First-principles data

bare Ta(110), C atom (in CO; bonded to O, and to 4 Ta of the surface) of the adsorbed product of the step Mo(CO)6 → Mo(CO)5* + CO*, coverage 0.81 per nm² / r²SCAN ΔSCF on r²SCAN+rVV10 geometries (remark: not checked against measurements; the product may have lower forms) / C 1s core-level shift (work function of the adsorbate-free surface added) with respect to C bound to O and Mo in gaseous molybdenum hexacarbonyl -4.45 eV / initial-state part of the C 1s shift (relative to C bonded to O and Mo in gaseous hexacarbonylmolybdenum, after adding the adsorbate-free surface's work function) -0.94 eV / final-state (screening) part of the C 1s shift (relative to C bonded to O and Mo in gaseous hexacarbonylmolybdenum, after adding the adsorbate-free surface's work function) -3.51 eV
bixbyite indium(III) oxide (Ia-3, #206), N–Zn defect pair (N_O–Zn_In), charge +1, spin 1/2, on the In site with 6 O at a mean 2.19 Å, about C1 symmetry, nucleus: Zn with 5 O at 2.02 to 2.15 Å, part of the defect, 2.34 Å from the atom with the most spin / DD-PBE0 on HSE06 geometries (remark: the isotropic part lacks core polarization) / ⁶⁷Zn isotropic hyperfine interaction A_iso -23.4 MHz / ⁶⁷Zn dipolar hyperfine coupling T (A∥ = a_iso + 2T) -1.96 MHz
N diffusion along the coincidence interface of Mo(110) with Ti-terminated TiN(111), near-coincidence 14:13 cell, rotated through 0.8°, TiN layer under 0.2% and -2.7% in-plane strain / PBEsol (remark: the same calculation in r2SCAN missed its lab check; an idealized interface) / segregation energy, E_seg, with respect to the most stable bulk site in Mo (negative for attraction) -2.74 eV
rock-salt BaO with 4 Ca for Ba in 16 formula units, one quasi-random cell, stress-free, space group P1, pseudocubic axes a ≤ b ≤ c / LDA (remark: not checked against measurements; the cell is polar, so this may be a frozen ferroelectric's response; includes local shifts around the defects) / ionic contribution to the polarization based on formal charges 17.4 μC cm⁻²
Me-amd loss from adsorbed Al(Me-amd)I2 on Al-terminated Ni2Al3(10-11), giving adsorbed AlI2 and adsorbed Me-amd, Me-amd: N,N'-dimethylacetamidinate / r²SCAN+rVV10//rev-vdW-DF2 (remark: the same calculation in rev-vdW-DF2 missed its lab check; only an estimate, as no saddle converged) / transition-state energy relative to the gas-phase reactant -1.30 eV
hafnium monocarbide (Fm-3m, #225), vacancy-mediated Co diffusion, Hf-site substitutional–vacancy pair, vacancy also on the Hf site / PBEsol on r²SCAN geometries (remark: not checked against measurements) / vacancy–solute binding energy, positive for attraction 1.77 eV
SiO2 on polar 4H-SiC surfaces, Si atom (bonded to 3 O at 1.61 to 1.65 Å and 1 Si at 2.41 Å; 1.3 Å from the defect's centre; 3.6 Å into the amorphous SiO2 from the interface at the Si face (0001) of 4H-SiC) at an O vacancy (charge 0; 2.7 Å into the amorphous SiO2 from the interface at the Si face (0001) of 4H-SiC) in a stack / PBEsol ΔSCF on HSE06 geometries (remark: atoms' shifts narrowly missed their lab check; one small model of the interface; the frozen core made Si's shifts 12% too large in test molecules) / ΔBE (Si 2p, same atom, with defect minus without) -0.57 eV / Si 2p core-level shift in the initial-state approximation, with respect to the same atom in the absence of the defect -0.11 eV / final-state component of the Si 2p CLS vs. the same atom in the defect-free cell -0.46 eV
germanium, As–vacancy defect pair (As_Ge–V_Ge), at the measured lattice, charge -2, spin 1/2, about Cs symmetry, nucleus: Ge with 4 Ge at 2.45 to 2.46 Å, 4.31 Å from the atom with the most spin, mean of 2 alike / DD-PBE0 on HSE06 geometries (remark: probably depends on the cell's size; sensitive to the k-mesh; the isotropic part lacks core polarization) / isotropic ⁷³Ge hyperfine constant -3.87 MHz / ⁷³Ge axial hyperfine parameter b (defined by A∥ = a + 2b) -0.99 MHz
OH-covered amorphous HfO2 (6.7 nm⁻²) whose OH was then replaced by Br at 1.7 nm⁻², recoil ejection of HfBr from the surface, recoil group: whole HfBr, direction: outward normal, Hf-O bonds to surface: 5, depth of group's Hf below highest atom: 2.58 Å, cell: 1.19 nm², temperature: 0 K / r²SCAN molecular dynamics (remark: not checked against measurements; a learned potential made the glass) / estimated residual outward kinetic energy of HfBrO(OH)2 after escape, for a recoil energy of 17.35 eV 0.47 eV / estimated residual outward kinetic energy of HfBrO(OH)2 after escape, for a recoil energy of 18.3 eV 1.20 eV / estimated residual outward kinetic energy of HfBrO(OH)2 after escape, for a recoil energy of 28.47 eV 10.85 eV
IGZO (P2/m, #10), Li–Sn defect pair (Li_Zn–Sn_Ga), Ga and Zn ordered in rows, charge +1, spin 1/2, about C1 symmetry, nucleus: Zn with 4 O at 1.92 to 1.97 Å, 2.57 Å from the atom with the most spin / HSE06 (remark: the isotropic part lacks core polarization) / smallest-magnitude principal value of the ⁶⁷Zn hyperfine tensor -11.5 MHz / ⁶⁷Zn HFC tensor eigenvalue of intermediate magnitude -16.3 MHz / largest-magnitude principal value of the ⁶⁷Zn hyperfine tensor -16.5 MHz
β-Si3N4(0001) with 6.0 × 10¹⁴ NH2/cm² and 6.0 × 10¹⁴ NH/cm², etch step (*N)2(*NH)Si(SH) + HCl(g) → (*N)2(*NH)SiCl + H2S(g) (HCl replacing SH), A_cell = 1.50 nm² / HSE06-D3(BJ)//r²SCAN+rVV10 with a ωB97M-V cluster correction (remark: r2SCAN+rVV10 missed its lab check on barriers; a higher saddle may lie on the way; a lower path may exist; the saddle may be that of another motion) / transition-state energy relative to the separated reactants 1.44 eV / reverse barrier from the adsorbed products 2.09 eV
amorphous In-Ga-Zn oxide (In:Ga:Zn = 4:1:1), O atom (neighbours Ga at 1.88 Å (which has 4 O), In at 2.20 Å (5 O), In at 2.22 Å (6 O), In at 2.32 Å (6 O)), defect-free, quenched sample 7, 1 eV broadening, energy scale calibrated to ZnO's measured peak / r²SCAN with a full core hole (remark: such values missed their lab check; a learned potential made the glass) / O K-edge absorption onset at a cross section of 0.25 Mb 532.41 eV / normalized first moment of the O K-edge XAS spectrum over 528–548 eV 538.21 eV / 1st peak energy in O K-XANES (of 3 peaks) 534.0 eV / photon energy of O K-edge absorption peak 2 of 3 536.1 eV / O K-edge absorption peak energy (3rd of 3 peaks) 540.5 eV
polar Pca2_1 ZrO2(111) slab between the (0001) faces of two ruthenium electrodes shorted together, 6 cation planes thick, hcp Ru strained to fit the film, abrupt single-domain model, polarization counted from cubic fluorite, polarized from bottom to top, with one O vacancy just above cation plane 1 from the bottom (by its place in the cubic fluorite), on a site that is threefold in the bulk, one per 46 Å², neutral cell / PBEsol with a finer k-mesh on r²SCAN+rVV10 geometries (remark: not checked against measurements; the vacancy moved to another sort of site, and these values are for that one) / vacancy creation energy referred to O2 at 0 K, with no correction 3.42 eV
3C-SiC(001) (2×1), H-covered apart from the site, reaction SiH3CH3(g) → SiH2CH3* + H* (dissociative adsorption) at the two atoms of one dimer (bare Si and bare Si), in-plane supercell area 1.52 nm² / RPBE//r²SCAN+rVV10 (remark: not checked against measurements) / precursor-state adsorption energy before reaction (negative = bound) -0.01 eV / overall reaction energy, from the separated reactants to the product -2.20 eV
an As dangling bond (backed by two Ga and one As) near the interface of Al2O3 on As-terminated GaAs(001), 1.2 Å into the GaAs from interface 1, the upper As-terminated (001) face of GaAs against Al2O3, total charge -1, reaction: As-H + H in a bond of the channel → bare As + H2 / r²SCAN + transition-state theory with a kT/h prefactor (remark: one path at one site in one model; the bonds that change differ from those named; not checked against measurements) / log10 of the zero-point-energy-corrected forward reaction frequency in Hz (s⁻¹) at 125 °C -3.8 / log10 of the zero-point-energy-corrected forward reaction frequency in Hz (s⁻¹) at 400 °C 3.3 / log10(k_rev/s⁻¹) with zero-point energy correction at 125 °C -2.5 / log10(k_rev/s⁻¹) with zero-point energy correction at 400 °C 4.0
intermediate in the gas-phase ligand metathesis MoOF4 + BCl3 → MoOClF3 + BCl2F, S = 0, new bonds formed and old bonds not yet broken / r²SCAN-D4//ωB97X-D3(BJ) (remark: not checked against measurements) / enthalpy change from the free reactants at 298 K 3.9 kJ/mol